Computed values

SnGe (space group F-43m), B substituting for Sn, 1 in 16
functional: DFT-PBEsol
energy of substitution: 1.2 eV

rhombohedral Hf₄C₃N (space group R-3m, #166), S substituting for C (site 2 of 2), 1 in every 12 substituted
functional: DFT-PBE
remark: doubtful
energy of substitution: 0.2 eV

cubic WO₃ (space group Pm-3m, #221), F substituting for O, 1 in every 24 substituted
functional: RPBE
remark: doubtful: it includes the strain energy of another functional's geometry
energy of substitution: -1.6 eV

trigonal TiSiC₂ (space group P3m1, #156), Fe substituting for Si (site 4 of 4), 1 in every 12 substituted
functional: DFT (r2SCAN)
energy of substitution: 2.9 eV

trigonal TiPtSe₂Te₂ (space group P-3m1, #164), Rh substituting for Pt, 1 in every 4 substituted
functional: MACE-MPA-0 (machine-learned potential)
remark: doubtful: it includes the strain energy of another functional's geometry
energy of substitution: -0.2 eV

orthorhombic ScTaO₄ (space group Pnc2, #30), Zr substituting for Sc, 1 in every 4 substituted
functional: PET-OMAD-S (machine-learned potential)
energy of substitution: 0.7 eV

trigonal WSTe (space group P-3m1, #164), As substituting for Te, biaxially strained by -2.25% in the ordered crystal's own (0001) plane, 1 out of 8
functional: optB88-vdW
energy of substitution: -0.3 eV

Bi₄S₃Te₃, P substituting for S (3-fold site) in a sheet, 1 in every 6 substituted
functional: DFT (r2SCAN)
energy of substitution: 1.9 eV

dhcp Al, Ge at a substitutional site (site 1 of 2), +2% (0001) epitaxial strain, dopant fraction 1/36
functional: DFT-PBE
remark: doubtful: it includes the strain energy of another functional's geometry
energy of substitution: 0.5 eV

delta-Pd₂Al₃, Au substituting for Pd, 1 in every 12 substituted
functional: MS2
remark: doubtful: it includes the strain energy of another functional's geometry
energy of substitution: 0.8 eV

ScSbO4 (space group Cmmm), Mn substituting for Sc, 1 in 4
functional: DFT-PBE
remark: doubtful
energy of substitution: 5.0 eV

rhombohedral Cd₂Hg₂S₃Se (space group R3m, #160), In substituting for Hg (next to 3 S and 1 Se), 1 in every 8 substituted
functional: DFT-PBE
energy of substitution: -0.6 eV